Simulation summary

FeCoPd4 in C2/m | r2SCAN | volume 14.0 Å³/atom
In2ZrS3 in #11 | r2SCAN+rVV10 | volume 24.5 Å³/atom
Li4Ni5O10 in #2 | r2SCAN+U | volume 8.8 Å³/atom
MgMnO2 in #166 | r2SCAN+U | volume 10.1 Å³/atom
KBiTe2O8 in C2/c | r2SCAN | volume 14.0 Å³/atom
Sr3MgZn8 in #160 | r2SCAN | volume 20.9 Å³/atom
CaSc4Ir5 in #123 | r2SCAN | volume 17.1 Å³/atom
MgRh2Sn in #225 | r2SCAN | volume 15.5 Å³/atom
Ca2YNbO6 in #12 | r2SCAN | volume 13.3 Å³/atom
Tb2CoGe2 in #12 | r2SCAN | volume 19.9 Å³/atom
UHCl6 in #2 | r2SCAN+rVV10 | volume 25.9 Å³/atom
CaIr2In5 in #71 | r2SCAN | volume 22.6 Å³/atom